DFT results

PBEsol gives In1 Sn2 V9 (Cmcm) a shear modulus of 62 GPa and a Young's modulus of 165 GPa.
r2SCAN+U gives FeF3 (Cmcm) a shear modulus of 27 GPa and a Young's modulus of 69 GPa.
r2SCAN gives Y3Co13Al2 (Cmmm) a shear modulus of 52 GPa and a Young's modulus of 139 GPa.
r2SCAN gives Ga1 O1 (Pnnm) a shear modulus of 36 GPa and a Young's modulus of 75 GPa.
r2SCAN predicts that Ru3 Sn1 (Pmmn) has a shear modulus of 87.4 GPa and a Young's modulus of 234 GPa.
r2SCAN predicts that CuBeAlWN4 (I-4) has a shear modulus of 92 GPa and a Young's modulus of 238 GPa.
r2SCAN predicts that Na1 P1 Sr1 (Pnma) has a shear modulus of 29 GPa and a Young's modulus of 69 GPa.
r2SCAN gives Cd1 Lu2 Ru1 (Pm-3m) a shear modulus of 40 GPa and a Young's modulus of 106 GPa.
r2SCAN+U predicts that Fe2 O7 V2 (Fdd2) has a shear modulus of 26 GPa and a Young's modulus of 69 GPa.
r2SCAN predicts that Ni2 Pd3 (P-3m1) has a shear modulus of 66 GPa and a Young's modulus of 176 GPa.
r2SCAN predicts that Fe8Rh3Pd (P4/nmm) has a shear modulus of 84 GPa and a Young's modulus of 219 GPa.
r2SCAN gives C2 Cr2 P1 Ta1 (P63/mmc) a shear modulus of 139 GPa and a Young's modulus of 344 GPa.
r2SCAN predicts that C4 Fe1 Ti3 (Cmmm) has a shear modulus of 191 GPa and a Young's modulus of 462 GPa.
r2SCAN predicts that YMgRh2IrZn (Cmc21) has a shear modulus of 37 GPa and a Young's modulus of 102 GPa.
r2SCAN predicts that B3 Ba3 Cl1 O9 Pb2 (C2221) has a shear modulus of 24 GPa and a Young's modulus of 64 GPa.
r2SCAN+rVV10 predicts that alpha-BiFeO3 has a shear modulus of 43 GPa and a Young's modulus of 116 GPa.
r2SCAN predicts that As2 Bi1 Ge1 In3 Sn1 (R3m) has a shear modulus of 23 GPa and a Young's modulus of 60 GPa.
r2SCAN predicts that Cd1 Na1 P1 (P4/nmm) has a shear modulus of 21 GPa and a Young's modulus of 55 GPa.
PBEsol predicts that Cu1 Li2 N2 Sc1 (R-3m) has a shear modulus of 84 GPa and a Young's modulus of 209 GPa.
r2SCAN+rVV10 predicts that Cd2AlAsS2 (R3m) has a shear modulus of 11 GPa and a Young's modulus of 31 GPa.
r2SCAN gives Ga1 Mn2 Ni3 (P-3m1) a shear modulus of 76 GPa and a Young's modulus of 196 GPa.
r2SCAN predicts that PdHgSn (F-43m) has a shear modulus of 14 GPa and a Young's modulus of 40 GPa.
r2SCAN predicts that CaTe (P63/mmc) has a shear modulus of 25 GPa and a Young's modulus of 63 GPa.
r2SCAN+U predicts that Cd5 Fe1 Mg2 O16 Sn4 (P2) has a shear modulus of 47 GPa and a Young's modulus of 128 GPa.